Relaxed structures from a DFT study of P substituting for Sc at the coincidence interface of Al3Sc(111) with Ru(0001)

They can include metastable forms and reference structures, such as a clean host or a free molecule. Learned potentials proposed many of the starting structures, and made any amorphous part.

A periodic cell (Al54PRu52Sc17), relaxed in r2SCAN with the first 25 atoms held:
124
Lattice="8.6688 5.0049 0 -8.6688 5.0049 0 0 0 22.5399" pbc="T T T"
Ru -1.45 5.388 18.533
Ru 0.716 7.213 18.533
Ru -1.947 8.177 18.533
Ru -0.723 2.644 18.589
Ru -3.371 3.463 18.593
Ru 3.981 3.914 18.589
Ru -5.94 4.21 18.589
Ru 1.167 4.574 18.629
Ru 6.015 5.798 18.593
Ru -3.961 6.318 18.629
Ru 3.344 6.512 18.593
Ru 0.113 9.886 18.629
Ru 1.996 1.921 18.665
Al 3.461 2.65 20.705
Al -2.259 2.723 20.696
Al 0.632 2.825 20.705
Al 4.818 5.204 20.696
Al -6.774 5.293 20.705
Al 3.428 7.845 20.696
Al -0.73 5.262 20.84
Al -2.417 7.616 20.84
Al 0.465 7.9 20.84
Sc -3.724 5.145 20.895
Sc 7.648 5.263 20.895
Sc 2.064 5.365 20.895
Al 0.617 1.133 0.639
Al 2.069 3.618 0.65
Al -3.707 3.608 0.69
Sc -0.812 3.614 0.667
Sc 4.932 3.627 0.662
Al -5.166 6.131 0.657
Al -2.256 6.119 0.682
Al 3.521 6.149 0.665
Al 6.378 6.139 0.689
Al 0.611 6.159 0.681
Al -0.846 8.621 0.69
Sc 2.075 8.655 0.663
Al -0.788 1.996 3.047
Sc 2.103 1.982 3.024
Al 0.663 4.49 3.034
Al 3.557 4.481 3.036
Al 6.429 4.483 3.049
Al -3.675 6.985 3.046
Sc -0.784 6.993 3.04
Sc 4.993 6.991 3.045
Al 0.661 9.497 3.037
Al -5.118 4.492 3.056
Al -2.225 4.487 3.066
Al 2.108 7.012 3.052
Al 3.601 2.836 5.4
Al -2.19 2.857 5.435
Al 0.701 2.858 5.394
Al -6.517 5.341 5.42
Sc 2.158 5.348 5.399
Al 5.046 5.347 5.408
Al -0.742 5.355 5.408
Sc 7.924 5.364 5.419
Al -2.197 7.858 5.397
Al 0.712 7.86 5.398
Al 3.591 7.857 5.428
Sc -3.627 5.337 5.482
Al 2.218 3.728 7.749
Al 0.707 1.249 7.775
Al -2.163 1.28 7.839
Sc 5.093 3.684 7.752
Sc -0.655 3.777 7.753
Al -2.129 6.235 7.826
Al 0.808 6.212 7.753
Al 3.702 6.202 7.78
Sc 2.129 8.701 7.788
Al -0.722 8.792 7.78
Al -5.034 6.151 7.852
Al -3.605 3.648 8.131
Sc 2.163 2.124 10.096
Sc -0.431 7.237 10.089
Al 3.9 4.489 10.212
Al 0.941 4.622 10.24
Al 6.511 4.834 10.224
Al 2.632 6.806 10.173
Al -0.77 2.393 10.252
Al -8.257 4.87 10.274
Al -1.771 4.948 10.26
Al -3.564 7.131 10.257
Al -5.684 4.471 10.351
P -3.51 3.329 10.716
Ru 4.779 6.751 12.243
Ru -1.133 1.053 12.318
Ru 3.563 2.297 12.347
Ru 0.815 3.036 12.343
Ru 2.726 4.998 12.285
Ru 0.108 5.725 12.343
Ru -0.508 8.501 12.349
Ru -1.833 3.728 12.366
Ru 5.484 4.147 12.364
Ru -4.453 4.63 12.422
Ru -7.09 5.392 12.39
Ru -2.435 6.504 12.355
Ru 2.106 7.732 12.364
Ru -0.699 2.624 14.446
Ru 3.925 3.848 14.433
Ru 1.266 4.576 14.437
Ru -1.391 5.334 14.443
Ru 5.967 5.744 14.414
Ru 3.276 6.527 14.395
Ru 0.621 7.283 14.429
Ru -2.027 8.07 14.444
Ru 1.982 1.923 14.459
Ru -3.379 3.398 14.476
Ru -6.011 4.216 14.456
Ru -4.029 6.187 14.462
Ru 0.003 9.987 14.46
Ru -1.105 1.109 16.522
Ru 3.522 2.33 16.524
Ru 0.853 3.044 16.522
Ru -1.81 3.806 16.515
Ru 5.524 4.244 16.501
Ru -4.451 4.65 16.523
Ru 2.818 4.989 16.503
Ru -7.1 5.386 16.524
Ru 0.173 5.732 16.484
Ru -2.466 6.564 16.495
Ru 4.858 6.89 16.5
Ru 2.22 7.677 16.519
Ru -0.429 8.447 16.485

A periodic cell (Al54PRu52Sc17), relaxed in r2SCAN with the first 25 atoms held:
124
Lattice="8.6688 5.0049 0 -8.6688 5.0049 0 0 0 22.5399" pbc="T T T"
Ru -1.45 5.388 18.533
Ru 0.716 7.213 18.533
Ru -1.947 8.177 18.533
Ru -0.723 2.644 18.589
Ru -3.371 3.463 18.593
Ru 3.981 3.914 18.589
Ru -5.94 4.21 18.589
Ru 1.167 4.574 18.629
Ru 6.015 5.798 18.593
Ru -3.961 6.318 18.629
Ru 3.344 6.512 18.593
Ru 0.113 9.886 18.629
Ru 1.996 1.921 18.665
Al 3.461 2.65 20.705
Al -2.259 2.723 20.696
Al 0.632 2.825 20.705
Al 4.818 5.204 20.696
Al -6.774 5.293 20.705
Al 3.428 7.845 20.696
Al -0.73 5.262 20.84
Al -2.417 7.616 20.84
Al 0.465 7.9 20.84
Sc -3.724 5.145 20.895
Sc 7.648 5.263 20.895
Sc 2.064 5.365 20.895
Al 0.55 1.096 0.651
Al -3.78 3.57 0.674
Sc -0.885 3.574 0.663
Al 1.998 3.586 0.651
Sc 4.861 3.589 0.662
Al -5.237 6.093 0.652
Al -2.321 6.083 0.682
Al 0.549 6.117 0.681
Al 3.452 6.111 0.674
Al 6.307 6.099 0.675
Al -0.916 8.583 0.683
Sc 2.002 8.616 0.662
Al -0.898 1.931 3.042
Sc 1.99 1.925 3.045
Al -5.241 4.426 3.042
Al -2.337 4.423 3.045
Al 0.547 4.424 3.039
Al 3.44 4.423 3.043
Al 6.315 4.423 3.045
Al -3.792 6.932 3.04
Sc -0.899 6.93 3.035
Al 1.992 6.94 3.045
Sc 4.881 6.93 3.032
Al 0.547 9.434 3.039
Al -2.349 2.765 5.405
Al 0.545 2.765 5.436
Al 3.436 2.76 5.436
Al -6.684 5.261 5.435
Sc -3.798 5.262 5.416
Al -0.903 5.254 5.392
Sc 1.992 5.258 5.416
Al 4.881 5.265 5.405
Sc 7.769 5.271 5.418
Al -2.354 7.772 5.392
Al 0.554 7.77 5.391
Al 3.432 7.762 5.406
Al -3.841 3.603 7.776
Sc -0.957 3.65 7.763
Sc 4.95 3.619 7.763
Al -2.394 6.102 7.76
Al 0.56 6.059 7.757
Al 3.45 6.055 7.776
Al 6.346 6.141 7.775
Sc 1.966 8.529 7.765
Al -0.878 8.64 7.759
Al 0.571 1.144 7.899
Al 2.016 3.548 7.894
Al -5.297 6.101 7.9
Sc -0.905 6.933 10.054
Sc 4.871 6.94 10.136
Al -0.812 2.195 10.206
Al 3.616 4.217 10.204
Al -5.52 4.373 10.21
Al 0.584 4.4 10.198
Al -2.577 4.582 10.204
Al 6.567 4.562 10.196
Al 1.967 6.657 10.205
Al -3.829 6.917 10.203
Al 0.542 9.485 10.2
P 1.997 1.922 10.64
Ru -1.19 1.05 12.323
Ru 3.56 2.361 12.298
Ru 0.828 3.056 12.291
Ru -4.332 4.591 12.326
Ru 2.839 5.109 12.331
Ru -7.073 5.348 12.293
Ru 0.244 5.808 12.298
Ru -2.433 6.498 12.302
Ru -0.492 8.465 12.302
Ru -1.785 3.761 12.378
Ru 5.485 4.261 12.377
Ru 2.297 7.732 12.383
Ru 4.887 6.922 12.573
Ru -0.66 2.632 14.44
Ru 3.945 3.862 14.442
Ru -5.964 4.266 14.441
Ru 1.304 4.591 14.421
Ru -1.328 5.369 14.408
Ru -4.013 6.183 14.423
Ru 0.67 7.322 14.409
Ru -2.02 8.077 14.409
Ru 0.026 9.992 14.421
Ru 1.995 1.919 14.466
Ru -3.316 3.489 14.498
Ru 6.014 5.731 14.496
Ru 3.293 6.541 14.5
Ru -1.068 1.108 16.531
Ru 3.541 2.326 16.522
Ru 0.871 3.057 16.522
Ru -1.768 3.831 16.515
Ru 5.532 4.227 16.516
Ru -4.437 4.678 16.533
Ru 2.822 4.979 16.532
Ru -7.094 5.385 16.522
Ru 0.197 5.753 16.466
Ru -2.455 6.568 16.466
Ru 4.887 6.924 16.517
Ru 2.224 7.716 16.515
Ru -0.422 8.456 16.466

A periodic cell (Al54PRu52Sc17), relaxed in r2SCAN with the first 25 atoms held:
124
Lattice="8.6688 5.0049 0 -8.6688 5.0049 0 0 0 22.5399" pbc="T T T"
Ru -1.45 5.388 18.533
Ru 0.716 7.213 18.533
Ru -1.947 8.177 18.533
Ru -0.723 2.644 18.589
Ru -3.371 3.463 18.593
Ru 3.981 3.914 18.589
Ru -5.94 4.21 18.589
Ru 1.167 4.574 18.629
Ru 6.015 5.798 18.593
Ru -3.961 6.318 18.629
Ru 3.344 6.512 18.593
Ru 0.113 9.886 18.629
Ru 1.996 1.921 18.665
Al 3.461 2.65 20.705
Al -2.259 2.723 20.696
Al 0.632 2.825 20.705
Al 4.818 5.204 20.696
Al -6.774 5.293 20.705
Al 3.428 7.845 20.696
Al -0.73 5.262 20.84
Al -2.417 7.616 20.84
Al 0.465 7.9 20.84
Sc -3.724 5.145 20.895
Sc 7.648 5.263 20.895
Sc 2.064 5.365 20.895
Al 0.552 1.096 0.642
Al 1.999 3.587 0.642
Al -5.234 6.093 0.644
Al -3.778 3.572 0.672
Sc -0.883 3.573 0.659
Sc 4.861 3.591 0.659
Al -2.318 6.085 0.685
Al 0.548 6.119 0.684
Al 3.454 6.112 0.672
Al 6.309 6.099 0.674
Al -0.914 8.582 0.685
Sc 2.007 8.618 0.659
Al -0.896 1.93 3.032
Sc 1.993 1.926 3.014
Al -5.234 4.428 3.032
Al -2.331 4.424 3.046
Al 0.548 4.427 3.034
Al 3.44 4.427 3.032
Al 6.318 4.422 3.045
Al -3.787 6.933 3.034
Al 1.993 6.944 3.046
Sc 4.883 6.931 3.027
Al 0.549 9.433 3.033
Sc -0.896 6.931 3.056
Al -2.345 2.769 5.4
Al 0.545 2.771 5.395
Al 3.443 2.761 5.395
Al -6.683 5.259 5.395
Sc -3.793 5.263 5.411
Al -0.9 5.261 5.417
Sc 1.997 5.261 5.412
Al 4.888 5.267 5.399
Sc 7.771 5.272 5.412
Al -2.343 7.771 5.419
Al 0.552 7.766 5.417
Al 3.434 7.761 5.4
Al 0.525 1.097 7.767
Al -3.811 3.605 7.776
Sc -0.922 3.607 7.754
Al 2.003 3.618 7.767
Sc 4.899 3.616 7.751
Al -5.223 6.081 7.764
Al 3.442 6.079 7.778
Al 6.34 6.121 7.776
Sc 1.995 8.579 7.753
Al -2.322 6.135 7.871
Al 0.502 6.104 7.87
Al -0.881 8.568 7.871
Sc 1.994 1.931 10.076
Sc 4.877 6.943 10.13
Al -0.874 2.212 10.234
Al -5.495 4.313 10.239
Al 3.666 4.273 10.229
Al 0.537 4.429 10.218
Al 6.556 4.499 10.176
Al -2.512 4.605 10.184
Al 1.923 6.706 10.18
Al -3.772 6.956 10.22
Al 0.546 9.43 10.221
P -0.896 6.93 10.575
Ru -1.166 1.046 12.335
Ru 3.531 2.361 12.322
Ru 0.843 3.027 12.321
Ru -4.338 4.613 12.344
Ru 2.823 5.091 12.344
Ru -7.056 5.375 12.323
Ru 0.236 5.83 12.277
Ru -2.409 6.493 12.28
Ru -0.507 8.448 12.283
Ru -1.79 3.734 12.36
Ru 5.46 4.279 12.355
Ru 2.319 7.744 12.363
Ru 4.886 6.921 12.575
Ru 1.996 1.919 14.443
Ru -0.661 2.637 14.44
Ru 3.949 3.857 14.44
Ru -5.969 4.263 14.441
Ru 1.302 4.578 14.434
Ru -8.629 4.992 14.434
Ru -1.329 5.359 14.414
Ru -4.024 6.192 14.434
Ru 0.679 7.326 14.415
Ru -2.029 8.082 14.413
Ru -3.318 3.493 14.496
Ru 6.02 5.73 14.493
Ru 3.288 6.537 14.497
Ru -1.067 1.109 16.523
Ru 3.535 2.331 16.526
Ru 0.87 3.048 16.525
Ru -1.77 3.832 16.521
Ru 5.534 4.227 16.522
Ru -4.439 4.679 16.526
Ru 2.823 4.978 16.525
Ru -7.087 5.389 16.526
Ru 0.197 5.753 16.47
Ru -2.455 6.568 16.47
Ru 4.886 6.923 16.514
Ru 2.224 7.714 16.522
Ru -0.422 8.457 16.47

A periodic cell (Al54PRu52Sc17), relaxed in r2SCAN with the first 25 atoms held:
124
Lattice="8.6688 5.0049 0 -8.6688 5.0049 0 0 0 22.5399" pbc="T T T"
Ru -1.45 5.388 18.533
Ru 0.716 7.213 18.533
Ru -1.947 8.177 18.533
Ru -0.723 2.644 18.589
Ru -3.371 3.463 18.593
Ru 3.981 3.914 18.589
Ru -5.94 4.21 18.589
Ru 1.167 4.574 18.629
Ru 6.015 5.798 18.593
Ru -3.961 6.318 18.629
Ru 3.344 6.512 18.593
Ru 0.113 9.886 18.629
Ru 1.996 1.921 18.665
Al 3.461 2.65 20.705
Al -2.259 2.723 20.696
Al 0.632 2.825 20.705
Al 4.818 5.204 20.696
Al -6.774 5.293 20.705
Al 3.428 7.845 20.696
Al -0.73 5.262 20.84
Al -2.417 7.616 20.84
Al 0.465 7.9 20.84
Sc -3.724 5.145 20.895
Sc 7.648 5.263 20.895
Sc 2.064 5.365 20.895
Al 0.542 1.11 0.638
Al 1.989 3.593 0.637
Al -5.246 6.103 0.641
Al -3.791 3.582 0.673
Sc -0.895 3.586 0.654
Sc 4.85 3.601 0.654
Al -2.332 6.095 0.671
Al 0.541 6.129 0.669
Al 3.445 6.124 0.668
Al 6.296 6.113 0.664
Al -0.926 8.595 0.671
Sc 1.995 8.63 0.666
Sc 1.973 1.946 3.012
Al -0.912 1.956 3.021
Al -5.257 4.446 3.048
Al -2.357 4.441 3.032
Al 0.531 4.447 3.014
Al 3.431 4.44 3.021
Al 6.3 4.44 3.028
Al -3.812 6.95 3.024
Sc -0.921 6.948 2.999
Sc 4.866 6.946 3.024
Al 1.973 6.96 3.038
Al 0.527 9.454 3.028
Al -2.384 2.809 5.404
Al 0.523 2.798 5.399
Al 3.423 2.771 5.401
Sc -3.803 5.3 5.399
Al -0.919 5.293 5.358
Sc 1.995 5.258 5.369
Al 4.864 5.289 5.398
Sc 7.732 5.332 5.373
Al -2.35 7.8 5.371
Al 0.564 7.814 5.38
Al -6.715 5.245 5.463
Al 3.371 7.801 5.456
Al 0.569 6.076 7.637
Sc 4.917 3.626 7.749
Al -2.392 6.138 7.733
Al -0.914 8.739 7.675
Al 0.541 1.131 7.777
Al -3.923 3.646 7.779
Sc -0.951 3.697 7.755
Al 2.01 3.676 7.789
Al -5.295 6.046 7.781
Al 3.412 6.177 7.773
Al 6.324 6.186 7.776
P 1.239 8.164 8.602
Sc -0.855 7.001 9.996
Sc 1.998 2.006 10.092
Sc 4.876 6.99 10.127
Al -0.909 2.198 10.183
Al -5.592 4.297 10.165
Al 3.67 4.312 10.215
Al 0.452 4.414 10.242
Al -2.565 4.621 10.195
Al 6.465 4.563 10.156
Al -3.777 6.985 10.245
Al 2.018 6.539 10.311
Al 0.38 9.678 10.33
Ru -1.163 1.043 12.316
Ru 3.55 2.353 12.347
Ru 0.843 3.033 12.335
Ru -4.344 4.597 12.302
Ru -7.015 5.364 12.325
Ru 0.257 5.82 12.31
Ru -2.408 6.492 12.309
Ru -0.508 8.439 12.333
Ru -1.769 3.749 12.359
Ru 5.496 4.225 12.386
Ru 2.84 5.048 12.38
Ru 2.33 7.729 12.397
Ru 4.901 6.913 12.571
Ru 2 1.915 14.447
Ru -0.658 2.63 14.438
Ru -5.953 4.258 14.448
Ru 1.299 4.578 14.437
Ru -8.623 4.983 14.423
Ru -1.324 5.361 14.409
Ru -4.008 6.171 14.425
Ru 0.68 7.32 14.413
Ru -2.015 8.065 14.42
Ru -3.318 3.492 14.485
Ru 3.959 3.853 14.459
Ru 6.026 5.723 14.492
Ru 3.309 6.525 14.505
Ru -1.062 1.105 16.522
Ru 3.539 2.32 16.524
Ru 0.873 3.044 16.526
Ru -1.77 3.829 16.514
Ru 5.54 4.225 16.522
Ru -4.435 4.672 16.525
Ru 2.825 4.973 16.53
Ru -7.085 5.386 16.522
Ru 0.197 5.751 16.471
Ru -2.451 6.562 16.472
Ru 4.896 6.923 16.516
Ru 2.231 7.711 16.52
Ru -0.417 8.455 16.472

A slab (Al54PRu52Sc17), relaxed in r2SCAN with the first 25 atoms held:
124
Lattice="8.6688 5.0049 0 -8.6688 5.0049 0 0 0 33.41" pbc="T T F"
Ru -1.451 5.388 12.631
Ru 0.715 7.212 12.631
Ru -1.948 8.176 12.631
Ru -0.724 2.643 12.686
Ru -3.372 3.462 12.69
Ru 3.98 3.913 12.686
Ru -5.941 4.21 12.686
Ru 1.166 4.573 12.726
Ru 6.014 5.797 12.69
Ru -3.962 6.317 12.726
Ru 3.343 6.512 12.69
Ru 0.112 9.886 12.726
Ru 1.995 1.92 12.762
Al 3.46 2.649 14.802
Al -2.259 2.723 14.794
Al 0.631 2.825 14.802
Al 4.817 5.203 14.794
Al -6.775 5.292 14.802
Al 3.427 7.845 14.794
Al -0.731 5.261 14.937
Al -2.418 7.616 14.937
Al 0.465 7.899 14.937
Sc -3.725 5.145 14.993
Sc 7.647 5.262 14.993
Sc 2.063 5.365 14.993
P -3.346 3.452 4.999
Ru -1.627 3.873 6.439
Ru -4.56 4.738 6.439
Ru 4.84 6.764 6.443
Ru -1.082 1.103 6.504
Ru 3.57 2.292 6.498
Ru 0.852 3.054 6.497
Ru 5.534 4.229 6.503
Ru 2.884 5.022 6.502
Ru -7.101 5.398 6.498
Ru 0.22 5.746 6.499
Ru -2.432 6.595 6.5
Ru 2.173 7.688 6.505
Ru -0.441 8.456 6.502
Ru 2 1.921 8.517
Ru -0.68 2.661 8.514
Ru -3.345 3.464 8.528
Ru 3.982 3.852 8.522
Ru -5.998 4.232 8.513
Ru 1.318 4.591 8.518
Ru -1.357 5.384 8.504
Ru 6.012 5.765 8.522
Ru -4.001 6.171 8.514
Ru 3.319 6.538 8.521
Ru 0.665 7.299 8.512
Ru -1.993 8.099 8.514
Ru 0.016 9.991 8.519
Ru -1.086 1.124 10.628
Ru 3.533 2.327 10.614
Ru 0.875 3.049 10.613
Ru -1.802 3.833 10.603
Ru 5.547 4.247 10.609
Ru -4.442 4.653 10.608
Ru 2.841 4.986 10.611
Ru -7.092 5.39 10.617
Ru 0.191 5.744 10.579
Ru -2.46 6.572 10.596
Ru 4.887 6.929 10.589
Ru 2.238 7.692 10.621
Ru -0.416 8.455 10.592
Al 0.551 1.097 17.282
Al -3.779 3.568 17.31
Sc -0.882 3.573 17.294
Al 1.999 3.584 17.282
Sc 4.859 3.588 17.296
Al -5.237 6.094 17.284
Al -2.32 6.083 17.318
Al 0.548 6.117 17.318
Al 3.454 6.113 17.31
Al 6.305 6.099 17.311
Al -0.917 8.583 17.318
Sc 2.003 8.619 17.294
Al -0.897 1.93 19.671
Sc 1.992 1.926 19.653
Al -5.235 4.427 19.671
Al -2.334 4.423 19.679
Al 0.549 4.429 19.665
Al 3.437 4.426 19.671
Al 6.315 4.421 19.681
Al -3.788 6.929 19.666
Sc -0.898 6.931 19.668
Al 1.992 6.944 19.68
Sc 4.881 6.93 19.665
Al 0.544 9.434 19.665
Al -2.344 2.76 22.039
Al 0.542 2.758 22.023
Al 3.433 2.767 22.023
Al -6.675 5.263 22.025
Sc -3.791 5.258 22.049
Al -0.904 5.262 22.027
Sc 1.996 5.269 22.048
Al 4.878 5.266 22.041
Sc 7.763 5.27 22.047
Al -2.344 7.772 22.025
Al 0.55 7.766 22.024
Al 3.436 7.768 22.038
Al 0.514 1.086 24.427
Sc -0.891 3.605 24.352
Al 1.992 3.628 24.422
Sc 4.876 3.585 24.352
Al -5.217 6.084 24.425
Al -2.369 6.081 24.425
Al 0.569 6.093 24.426
Al -0.909 8.635 24.422
Sc 1.976 8.611 24.352
Al -3.79 3.569 24.543
Al 3.458 6.117 24.543
Al 6.295 6.115 24.538
Sc 1.984 1.937 26.718
Sc -0.906 6.943 26.717
Al -0.868 1.861 26.776
Al 3.342 4.438 26.776
Al 6.403 4.443 26.773
Al -5.197 4.51 26.78
Al -2.389 4.508 26.779
Al 1.943 6.867 26.776
Al 0.527 4.434 26.886
Al -3.794 6.954 26.884
Al 0.549 9.438 26.885

A slab (Al54PRu52Sc17), relaxed in r2SCAN with the first 25 atoms held:
124
Lattice="8.6688 5.0049 0 -8.6688 5.0049 0 0 0 33.41" pbc="T T F"
Ru -1.451 5.388 12.631
Ru 0.715 7.212 12.631
Ru -1.948 8.176 12.631
Ru -0.724 2.643 12.686
Ru -3.372 3.462 12.69
Ru 3.98 3.913 12.686
Ru -5.941 4.21 12.686
Ru 1.166 4.573 12.726
Ru 6.014 5.797 12.69
Ru -3.962 6.317 12.726
Ru 3.343 6.512 12.69
Ru 0.112 9.886 12.726
Ru 1.995 1.92 12.762
Al 3.46 2.649 14.802
Al -2.259 2.723 14.794
Al 0.631 2.825 14.802
Al 4.817 5.203 14.794
Al -6.775 5.292 14.802
Al 3.427 7.845 14.794
Al -0.731 5.261 14.937
Al -2.418 7.616 14.937
Al 0.465 7.899 14.937
Sc -3.725 5.145 14.993
Sc 7.647 5.262 14.993
Sc 2.063 5.365 14.993
Ru -1.111 1.146 6.503
Ru 3.547 2.308 6.502
Ru 0.882 3.063 6.501
Ru -1.789 3.835 6.504
Ru 5.547 4.231 6.504
Ru -4.45 4.615 6.504
Ru 2.883 4.991 6.504
Ru -7.11 5.382 6.501
Ru 0.206 5.763 6.5
Ru -2.446 6.548 6.5
Ru 4.885 6.921 6.505
Ru 2.226 7.692 6.505
Ru -0.44 8.453 6.5
Ru 1.996 1.917 8.514
Ru -0.673 2.674 8.518
Ru -3.346 3.463 8.524
Ru 3.986 3.85 8.519
Ru -5.994 4.233 8.518
Ru 1.317 4.597 8.515
Ru -1.354 5.377 8.508
Ru 6.005 5.769 8.523
Ru -4.012 6.169 8.516
Ru 3.328 6.527 8.523
Ru 0.674 7.295 8.507
Ru -2.001 8.094 8.508
Ru 0.014 9.999 8.514
Ru -1.085 1.122 10.612
Ru 3.533 2.323 10.616
Ru 0.874 3.05 10.616
Ru -1.798 3.832 10.609
Ru 5.548 4.247 10.609
Ru -4.445 4.657 10.614
Ru 2.841 4.984 10.613
Ru -7.094 5.389 10.616
Ru 0.192 5.745 10.581
Ru -2.46 6.573 10.581
Ru 4.884 6.924 10.595
Ru 2.233 7.689 10.608
Ru -0.419 8.456 10.58
Al 0.552 1.098 17.279
Al -3.778 3.571 17.316
Sc -0.881 3.576 17.294
Al 2 3.586 17.282
Sc 4.861 3.587 17.293
Al -5.233 6.093 17.286
Al -2.322 6.082 17.321
Al 0.549 6.12 17.315
Al 3.454 6.114 17.31
Al 6.308 6.101 17.311
Al -0.916 8.584 17.317
Sc 2.005 8.621 17.294
Al -0.898 1.933 19.666
Sc 1.994 1.924 19.651
Al -5.228 4.428 19.684
Al -2.337 4.424 19.694
Al 0.547 4.428 19.66
Al 3.442 4.423 19.664
Al 6.316 4.419 19.675
Al -3.787 6.922 19.679
Sc -0.896 6.931 19.668
Al 1.996 6.949 19.676
Sc 4.883 6.928 19.67
Al 0.55 9.435 19.66
Al -2.326 2.759 22.041
Al 0.542 2.768 22.008
Al 3.444 2.763 22.02
Al -6.664 5.272 22.031
Al -0.911 5.272 22.035
Sc 1.983 5.266 22.021
Al 4.88 5.256 22.03
Sc 7.779 5.267 22.023
Al -2.348 7.767 22.025
Al 0.554 7.773 22.013
Al 3.423 7.764 22.042
Sc -3.789 5.238 22.117
Sc -0.86 3.64 24.346
Sc 4.881 3.603 24.346
Sc 1.953 8.648 24.345
Al 0.527 1.129 24.403
Al 2 3.649 24.389
Al 0.565 6.135 24.405
Al -0.907 8.656 24.394
Al -5.219 6.099 24.471
Al -2.36 6.096 24.474
Al 3.44 6.128 24.469
Al 6.321 6.128 24.47
Al -3.788 3.495 24.736
Al -0.956 1.953 26.72
Sc 1.948 2.036 26.718
Al 3.367 4.485 26.706
Al 6.39 4.489 26.711
Sc -0.861 7.036 26.726
Al 2.054 6.96 26.727
Al 0.583 4.566 26.886
Al -3.789 7.042 26.921
Al 0.504 9.571 26.877
Al -2.202 4.647 26.968
Al -5.388 4.668 26.975
P -3.816 2.926 27.152

A slab (Al54PRu52Sc17), relaxed in r2SCAN with the first 25 atoms held:
124
Lattice="8.6688 5.0049 0 -8.6688 5.0049 0 0 0 33.41" pbc="T T F"
Ru -1.451 5.388 12.631
Ru 0.715 7.212 12.631
Ru -1.948 8.176 12.631
Ru -0.724 2.643 12.686
Ru -3.372 3.462 12.69
Ru 3.98 3.913 12.686
Ru -5.941 4.21 12.686
Ru 1.166 4.573 12.726
Ru 6.014 5.797 12.69
Ru -3.962 6.317 12.726
Ru 3.343 6.512 12.69
Ru 0.112 9.886 12.726
Ru 1.995 1.92 12.762
Al 3.46 2.649 14.802
Al -2.259 2.723 14.794
Al 0.631 2.825 14.802
Al 4.817 5.203 14.794
Al -6.775 5.292 14.802
Al 3.427 7.845 14.794
Al -0.731 5.261 14.937
Al -2.418 7.616 14.937
Al 0.465 7.899 14.937
Sc -3.725 5.145 14.993
Sc 7.647 5.262 14.993
Sc 2.063 5.365 14.993
Ru -1.111 1.146 6.503
Ru 3.547 2.309 6.502
Ru 0.882 3.063 6.501
Ru -1.789 3.835 6.504
Ru 5.547 4.231 6.504
Ru -4.45 4.615 6.504
Ru 2.883 4.991 6.504
Ru -7.11 5.382 6.501
Ru 0.207 5.763 6.5
Ru -2.447 6.547 6.5
Ru 4.885 6.921 6.505
Ru 2.225 7.691 6.505
Ru -0.44 8.454 6.5
Ru 1.996 1.917 8.514
Ru -0.673 2.674 8.518
Ru -3.346 3.463 8.524
Ru 3.986 3.85 8.519
Ru -5.994 4.233 8.517
Ru 1.317 4.597 8.515
Ru -1.354 5.377 8.508
Ru 6.005 5.769 8.523
Ru -4.012 6.169 8.516
Ru 3.328 6.527 8.523
Ru 0.674 7.295 8.508
Ru -2.001 8.094 8.507
Ru 0.014 9.999 8.515
Ru -1.085 1.122 10.613
Ru 3.532 2.323 10.617
Ru 0.874 3.05 10.616
Ru -1.797 3.832 10.609
Ru 5.547 4.247 10.609
Ru -4.445 4.656 10.614
Ru 2.841 4.984 10.613
Ru -7.094 5.39 10.617
Ru 0.193 5.745 10.581
Ru -2.46 6.573 10.581
Ru 4.884 6.924 10.595
Ru 2.233 7.69 10.608
Ru -0.419 8.456 10.58
Al 0.551 1.098 17.285
Al -3.778 3.569 17.306
Sc -0.882 3.574 17.293
Al 1.999 3.586 17.286
Sc 4.859 3.587 17.299
Al -5.235 6.094 17.288
Al -2.32 6.083 17.317
Al 0.551 6.118 17.318
Al 3.454 6.113 17.307
Al 6.305 6.1 17.306
Al -0.918 8.582 17.315
Sc 2.003 8.618 17.292
Al -0.895 1.932 19.662
Sc 1.995 1.929 19.671
Al -5.233 4.429 19.671
Al -2.332 4.425 19.675
Al 0.551 4.43 19.665
Al 3.44 4.427 19.675
Al 6.308 4.417 19.678
Al -3.787 6.931 19.678
Sc -0.9 6.933 19.666
Al 1.994 6.946 19.671
Sc 4.883 6.929 19.662
Al 0.548 9.435 19.657
Al -2.337 2.76 22.022
Al 0.544 2.761 22.029
Al 4.878 5.246 22.048
Al -6.686 5.255 22.024
Al -0.888 5.265 22.027
Sc 1.999 5.27 22.037
Sc 7.766 5.265 22.011
Al -2.355 7.773 22.044
Al 0.55 7.775 22.01
Al 3.449 7.776 22.025
Al 3.432 2.764 22.078
Sc -3.781 5.276 22.056
Sc -0.903 3.606 24.35
Sc 2.002 8.567 24.347
Al 0.548 1.089 24.445
Al -3.78 3.639 24.42
Sc 4.891 3.582 24.431
Al -2.342 6.095 24.446
Al 0.576 6.088 24.388
Al 3.435 6.073 24.433
Al 6.357 6.086 24.409
Al -0.884 8.645 24.401
Al 1.962 3.574 24.507
Al -5.297 6.074 24.453
Al -0.87 1.892 26.729
P 3.004 2.252 26.656
Al 0.563 4.523 26.73
Sc -0.792 6.985 26.694
Sc 4.923 6.974 26.721
Al 0.562 9.509 26.726
Al -5.202 4.452 26.763
Al -2.286 4.465 26.887
Al 6.435 4.493 26.913
Al 3.474 4.615 26.885
Al 2.04 6.949 26.902
Al -3.411 6.95 27.031
